| formula | case | functional | remark | result |
|---|---|---|---|---|
| Si(111) with one F on each top Si atom | etch step (*Si)3Si• + CF4(g) → (*Si)3SiF + CF3(g) (the dangling bond taking F from CF4), lateral cell area of 1.15 nm² | RPBE//r²SCAN+rVV10 | r2SCAN+rVV10 missed its lab check on barriers; semilocal DFT tends to lower or remove radicals' barriers | activation barrier (from the adsorbed state) 0.97 eV; transition-state energy (relative to the separated reactants) 1.10 eV; reverse barrier (from the adsorbed products) 1.13 eV; overall barrier (largest rise from any state to a later one, desorption included) 1.10 eV |
| methylated a-SiO₂ slab modeling SiOCH, bearing 2.8 Si-CH₃ groups and 1.4 OH groups per nm² | reaction O-H* + Si(nPr)(OMe)3 → O-Si(nPr)(OMe)2* + MeOH (Si(nPr)(OMe)3 = trimethoxy(propyl)silane), lateral cell area: 1.45 nm² | HSE06-D3(BJ)//r²SCAN+rVV10 | r2SCAN+rVV10 missed its lab check on barriers; one patch of a glass that a learned potential made; the saddle covers only part of the step; the slab may have a lower form | activation barrier (from the adsorbed state) 1.28 eV; transition-state energy (relative to the separated reactants) 0.17 eV |